Calculated properties

Tetrakis(dimethylamido)hafnium adsorbed on a full inhibitor layer of isopropanol (bound by iPrOH → C3H7O* + ½ H2; 4.0 per nm²) on clean W(110) surface (1.48 nm² of surface per supercell) was studied in transition-state theory on r2SCAN+rVV10 (remark: not checked against measurements; with estimated vibrations), where its log10 of the rate constant of molecular desorption in s⁻¹ (150 °C) equals 11.6.
Within transition-state theory on optB88-vdW//r2SCAN+rVV10, tricarbonyl(cycloheptatriene)molybdenum adsorbed on a full inhibitor layer of trimethoxy(propyl)silane (bound by Si(nPr)(OMe)3 + H* → SiC5H13O2* + CH4O; 2.8 per nm²) on amorphous SiO2 film surface with an areal OH density of 4.1/nm² (1.45 nm² of surface per supercell) (remark: not checked against measurements; one patch of a glass that a learned potential made; the slab has a lower form; with estimated vibrations) is found to have a log10 of the rate constant of molecular desorption in s⁻¹ (150 °C) of 9.8, a log10 of the rate constant of molecular desorption in s⁻¹ (250 °C) of 11.4 and a log10 of the rate constant of molecular desorption in s⁻¹ (350 °C) of 12.4.
Within transition-state theory on r2SCAN+rVV10, Mo(CO)6 adsorbed on a full inhibitor layer of 1-octanethiol (bound by OctSH → C8H17S* + ½ H2; 5.9 per nm²), less one molecule per cell, on clean Mo(110) surface (1.54 nm² of surface per supercell) (remark: not checked against measurements; the reference layer relaxed to a lower form; with estimated vibrations) is found to have a log10 of the rate constant of molecular desorption in s⁻¹ (150 °C) of 12.6.
Within transition-state theory on r2SCAN+rVV10, Si2H6 adsorbed on Si(100) (2×1) reconstructed surface with every dimer atom capped by one H (1.18 nm² of surface per supercell) (remark: not checked against measurements) is found to have a log10 of the rate constant of molecular desorption in s⁻¹ (150 °C) of 12.8.